Simulation summary

Task: estimate the B3LYP result for KAlTe₂ (potassium aluminum telluride) (space group I4/mcm).
Answer: ε_∞ 5.04, wavenumber of the lowest optical phonon at the Γ point 51 cm^-1 and top of the phonon spectrum at Γ with the LO–TO correction applied 340 cm^-1

Q: What does DFT (r2SCAN) give for BO₄ScSr (space group Pnma)?
A: The ε_∞ is 3.31, the wavenumber of the lowest optical phonon at the Γ point is 59 cm^-1 and the top of the phonon spectrum at Γ with the LO–TO correction applied is 1376 cm^-1.

Task: estimate the r²SCANh result for Ca4AsCl5 (space group Cmmm).
Answer: ε_∞ 3.38, wavenumber of the lowest optical phonon at the Γ point 66 cm^-1 and top of the phonon spectrum at Γ with the LO–TO correction applied 324 cm^-1

Task: estimate the DFT (r2SCAN) result for CuZn₂AlTe₄ (copper zinc aluminum telluride) (space group I4̄2m).
Answer: ε_∞ 8.23, wavenumber of the lowest optical phonon at the Γ point 60 cm^-1, top of the phonon spectrum at Γ with the LO–TO correction applied 316 cm^-1 and mean wavenumber of the polar vibrational modes 184 cm^-1

Task: estimate the HSE06, on the structure from r²SCAN+U result for BaMn₂O₄ (barium manganese oxide) (space group Pbcm).
Answer: ε_∞ 4.59

Task: estimate the hybrid DFT (HSE06) result for InNbO₄ (indium niobium oxide) (space group P2/c).
Answer: ε_∞ 4.51, wavenumber of the lowest optical phonon at the Γ point 119 cm^-1 and top of the phonon spectrum at Γ with the LO–TO correction applied 841 cm^-1

Q: What does HSE06, on the structure from r²SCAN+U give for NaFe₂Mo₃O₁₂ (sodium iron molybdenum oxide) (space group P1̄)?
A: The ε_∞ is 3.73.

Task: estimate the r²SCANh result for BaO₁₂Te₄Y₂ (space group P1̄).
Answer: ε_∞ 3.25, wavenumber of the lowest optical phonon at the Γ point 16 cm^-1 and top of the phonon spectrum at Γ with the LO–TO correction applied 835 cm^-1

Q: What does DFT (r2SCAN) give for ordered Ge₀.₂₅Si₀.₇₅O₂ (space group P3₂21)?
A: The ε_∞ is 2.50, the wavenumber of the lowest optical phonon at the Γ point is 64 cm^-1 and the top of the phonon spectrum at Γ with the LO–TO correction applied is 1202 cm^-1.

Task: estimate the hybrid DFT (HSE06) result for SrW₂O₆ (strontium tungsten oxide) (space group C2/m).
Answer: ε_∞ 4.35, wavenumber of the lowest optical phonon at the Γ point 110 cm^-1 and top of the phonon spectrum at Γ with the LO–TO correction applied 825 cm^-1

Q: What does r²SCAN0 give for Cd₃BeTe₄ (cadmium beryllium telluride) (space group P4̄3m)?
A: The ε_∞ is 6.65, the wavenumber of the lowest optical phonon at the Γ point is 41 cm^-1 and the top of the phonon spectrum at Γ with the LO–TO correction applied is 410 cm^-1.

Q: What does DFT (r2SCAN) give for Ba₄Hf₃O₁₀ (barium hafnium oxide) (space group I4/mmm)?
A: The ε_∞ is 4.21, the wavenumber of the lowest optical phonon at the Γ point is 52 cm^-1, the top of the phonon spectrum at Γ with the LO–TO correction applied is 709 cm^-1 and the mean wavenumber of the polar vibrational modes is 152 cm^-1.